Computed values

formula	space group	case	theory	remark	result
amorphous mixed oxide of indium, gallium and zinc in the atomic proportions 1:1:4	-	O atom (bonded to 1 Ga and 2 Zn; 3.31 Å from the defect) at interstitial H (charge -1; as H on metal; nearest metals Zn at 1.6 Å, Zn at 2.0 Å, Zn at 2.5 Å, Zn at 2.7 Å and Zn at 3.1 Å)	LAK on r²SCAN geometries	such values missed their lab check; a learned potential made the glass; usually not the lowest form at this charge	C_Q (e²qQ/h) of ¹⁷O 3.99 MHz
gas-phase dissociative ionization e⁻ + Hf(NEtMe)3 → Hf(NEtMe)2 + NEtMe⁺ (rearranged) + 2 e⁻	-	-	ωB97M-V//ωB97X-D3(BJ)	not checked against measurements	reaction threshold energy from thermochemistry at 0 K 8.96 eV
reaction Ni(Me-amd)* + H* → Ni* + HMe-amd* on Ni(111)	-	HMe-amd: N,N'-dimethylacetamidine, Me-amd: N,N'-dimethylacetamidinate	RPBE//rev-vdW-DF2	this method puts whole depositions too far uphill	reaction energy with each species adsorbed separately 0.65 eV
Al (aluminium)	No. 225	substitutional Fe dopant (Fe_{Al})	RPBE	it's magnetic in only some functionals	Fe defect site moment along the supercell's total magnetic moment 1.73 μ_B
pair of neutral Sr and Y atoms in vacuum	-	state: lowest found, energy reference: free atoms	scalar-relativistic Hartree-Fock	not checked against measurements	interaction potential at an internuclear distance of 0.7 Å 745.0 eV; interaction potential at an internuclear distance of 0.8 Å 476.3 eV; interaction potential at an internuclear distance of 0.9 Å 315.5 eV; interaction potential at an internuclear distance of 1 Å 213.2 eV; interaction potential at an internuclear distance of 1.1 Å 146.8 eV; interaction potential at an internuclear distance of 1.2 Å 101.9 eV
silicon (100)-(2×1) with a single fluorine on each dimer atom	-	etch step (*Ge)2SiF2 + HF(g) → (*Ge)SiF3 + *GeH (HF breaking the Si-Ge back bond; once the site has reacted with 1 F2; Ge in place of two of the site's Si neighbours), surface unit cell of 1.18 nm²	ωB97M-V//r²SCAN+rVV10	r2SCAN+rVV10 missed its lab check on barriers	forward activation barrier starting from the adsorbed reactant 1.56 eV; saddle-point energy relative to the separated reactants 1.22 eV; reverse barrier 2.35 eV; highest overall barrier between any state and a later state on the energy profile 1.56 eV
non-crystalline SiO₂ carrying 4.1 OH per nm² of surface	-	Si atom (in C3H7Cl2Si; bonded to C and 2 Cl, and to O of the surface) of the adsorbed product of the step O-H* + Si(nPr)Cl3 → O-Si(nPr)Cl2* + HCl, surface coverage 0.69 nm⁻²	r²SCAN on r²SCAN+rVV10 geometries	one small patch, and a learned potential made the glass; the surface is metastable, as it has a lower form; the product may have lower forms	Bader atomic charge q(Si) in the electronic ground state 2.93 e; q_Bader(Si) with the core hole (hole charge included) 2.41 e; increase in the adsorbate's Bader electron population with the core hole (an overestimate of the charge transfer) 0.21
gas-phase dissociation SiHMe2Cl⁺ → SiHMe2 + Cl⁺	-	-	ωB97M-V//ωB97X-D3(BJ)	not checked against measurements	dissociation energy at 0 K 7.93 eV
AlH(CH₃)* dissociation into AlH* and CH₃* on the Al/Ni-terminated NiAl(110) surface	-	-	rev-vdW-DF2	-	breaking Al-C bond distance at the TS 2.99 Å; ν‡ (magnitude of the imaginary frequency, fixed slab) 92 cm-1; net charge on the adsorbate at the saddle point (Bader partitioning) 0.17 e; ZPE difference between transition state and initial state -0.04 eV
TiO₂ with a rutile-type crystal structure	-	pseudomorphic (110) layer, biaxial strain ε_∥ = -3%, Imma	DFT-PBEsol	not checked against measurements; functionals give different space groups	strain-induced energy change ΔE from the zero-stress state 104.0 meV per formula unit; ⟨σ_∥⟩ (tension positive) -18.1 GPa
amorphous mixed oxide of indium, gallium and zinc in the atomic proportions 1:2:1	-	Ga atom (neighbours O at 1.80, 1.85 and 1.86 Å; H at 1.58 Å; nearest metal Zn at 2.98 Å; 1.58 Å from the defect) at an O vacancy holding one H (charge -1; as H on metal; the missing O was bonded to 3 Ga; nearest metals Ga at 1.4 Å, Zn at 2.0 Å, Ga at 2.3 Å, Zn at 3.0 Å and Ga at 3.2 Å)	DFT-r2SCAN	not checked against measurements; a learned potential made the glass; metals trap two of the electrons, and in HSE06 such forms are almost never as stable as charge +1; without the cell's charged background, about 0.2 eV higher per unit of positive charge; with the core hole its sign may differ	initial-state Ga 1s binding energy relative to the average for gallium in the defect-free film -0.01 eV; defect-induced initial-state shift in the Ga 1s binding energy of the same atom -0.08 eV
SiI adsorbed on Mo(110) precovered with 16.9 Si per nm²	-	1.12 nm² cell	RPBE//rev-vdW-DF2	the same calculation in rev-vdW-DF2 missed its lab check on clean surfaces; the surface itself rearranges	formation energy (gas-phase references: SiH₄, HI, H₂) -0.71 eV; change in adsorbate binding energy from the clean surface (positive = weakened, negative = strengthened) 1.37 eV
the aqueous oxidation of the Si-H bond of Si(SiH3)3-H (a cluster model of silicon) by peracetic acid	-	3 further explicit waters, etchant at 1 mol/L, one-step oxidation	ωB97M-V/SMD//B3LYP-D4	this method missed its lab check; probably too high, as this functional overestimates saddles with a long O-O bond	electronic energy of the transition state relative to the separated reactants (Si-O forms, H-O forms, Si-H breaks, O-O breaks and 2 H transfers) 99.2 kJ/mol
A-type lanthanum(III) oxide	-	vacancy on the O sublattice (V_{O}), charge -2, spin 1, on the O site with 4 La at a mean 2.39 Å, about C3v symmetry, nucleus: La with 7 O at 2.36 to 2.78 Å, 5.43 Å from the atom with the most spin, mean of 3 alike	DD-PBE0 on HSE06 geometries	-	spin-up minus spin-down electron count in the atom's Voronoi cell 0.032 electrons
amorphous InGaZnO4 of low density (5.53 g/cm³)	-	O atom (bonded to 2 Ga and 1 Zn; 1.92 Å from the defect) at interstitial H (charge +1; as a hydroxyl; nearest metals Ga at 2.4 Å, In at 2.7 Å, Ga at 2.8 Å, Zn at 2.9 Å and Ga at 2.9 Å)	LAK on r²SCAN geometries	such values missed their lab check; a learned potential made the glass; the sign means little, as η is near 1	C_Q (e²qQ/h) of ¹⁷O -3.66 MHz
diamond-cubic Ge	Fd-3m	Cd on Ge's site, charge -2	DFT-HSE06	-	shortest Cd–Ge distance around Cd (×4) 2.51 Å; stretching force constant between cadmium and each of its 4 nearest germanium atoms 7.1 eV/Å²